Calculated properties

hexagonal-diamond germanium (P6$_{3}$/mmc, no. 194), [11$\bar{2}$0], [0001] shear strain component = +1.2% by AM05 → lowest optical-branch frequency at the BZ center (negative for an imaginary mode) 44.65 cm-1
AgAu2 (Immm) by PET-OMat-S (machine-learned potential) → lowest optical-branch frequency at the BZ center (negative for an imaginary mode) 62.29 cm-1
Ge3Si (R3m) by GGA-PBEsol → lowest optical-branch frequency at the BZ center (negative for an imaginary mode) 61.02 cm-1
hexagonal zinc telluride (ZnTe) (P6$_{3}$mc, no. 186) by PET-MAD-S 1.6 (machine-learned potential) → lowest optical-branch frequency at the BZ center (negative for an imaginary mode) 34.40 cm-1
ScPb2TaO6 (Amm2), +1% biaxial strain in the (001) plane by GGA-PBE → lowest optical-branch frequency at the BZ center (negative for an imaginary mode) 39.10 cm-1
Sc2GaN3 (I4/mmm), -1.2% uniaxial strain along [001] by GGA-PBEsol → lowest optical-branch frequency at the BZ center (negative for an imaginary mode) 16.23 cm-1
rhombohedral SbAlSe$_{2}$Te (R3m, no. 160), in the unit cell of SbScSe$_{2}$Te by PET-OMAD-S+D3(BJ) (machine-learned potential) → lowest optical-branch frequency at the BZ center (negative for an imaginary mode) 50.20 cm-1
trigonal Li$_{2}$F (P$\bar{3}$m1, no. 164), in the unit cell of Ag$_{2}$F by GGA-PBE → lowest optical-branch frequency at the BZ center (negative for an imaginary mode) 77.09 cm-1
cubic CdZnGa$_{4}$O$_{8}$ (F$\bar{4}$3m, no. 216), pressurized to 10 GPa by GGA-PBEsol → lowest optical-branch frequency at the BZ center (negative for an imaginary mode) 124.9 cm-1, average high-frequency dielectric constant 4.228, zero-frequency electronic refractive index (directional average) 2.056, birefringence Δn (n$_{e}$ − n$_{o}$) 0.000
orthorhombic Zr$_{2}$VN$_{3}$ (Immm, no. 71) by SevenNet-l3i5 (machine-learned potential) → lowest optical-branch frequency at the BZ center (negative for an imaginary mode) 139.2 cm-1
trigonal TiSiC$_{2}$ (P3m1, no. 156) by MACE-MPA-0 (machine-learned potential) → lowest optical-branch frequency at the BZ center (negative for an imaginary mode) 64.54 cm-1
GeSSe (P3m1), -2.4% biaxial strain in the (0001) plane by SevenNet-l3i5+D3(BJ) (machine-learned potential) → lowest optical-branch frequency at the BZ center (negative for an imaginary mode) 136.0 cm-1
trigonal TiMoN$_{2}$ (P$\bar{3}$m1, no. 164) by GGA-PBE → lowest optical-branch frequency at the BZ center (negative for an imaginary mode) 221.3 cm-1
orthorhombic SnHfO$_{4}$ (Cmmm, no. 65) by GGA-PBE → lowest optical-branch frequency at the BZ center (negative for an imaginary mode) 117.2 cm-1, average high-frequency dielectric constant 4.526
MgH2TeO5 (C2/c) by r²SCAN → lowest optical-branch frequency at the BZ center (negative for an imaginary mode) 55.46 cm-1
tetragonal ZnLiAl (P4mm, no. 99) by PET-MAD-S 1.6 (machine-learned potential) → lowest optical-branch frequency at the BZ center (negative for an imaginary mode) 135.2 cm-1